{"compound": "Mg2InVO6", "space_group": "R3", "method": "DFT-HSE06", "theoretical maximum gap around the Fermi energy [eV]": 3.242, "theoretical electronic gap between occupied and empty levels [eV]": 3.242}
{"compound": "orthorhombic CN", "space_group": "Pnnm", "system": "B_N defect, 1 of 16 replaced", "method": "DFT-r2SCAN", "remark": "doubtful", "theoretical maximum gap around the Fermi energy [eV]": 2.196}
{"compound": "monoclinic BiSbSeTe2", "space_group": "Cm", "method": "DFT (LDA)", "hole effective mass mh* harmonically averaged over directions [m_0]": 0.334}
{"compound": "orthorhombic Ba2CdSb2", "space_group": "Cmc2_1", "system": "neutral Ba_i defect, 30-atom supercell", "method": "DFT-r2SCAN", "maximum displacement of a host atom from its unrelaxed position [angstrom]": 1.488}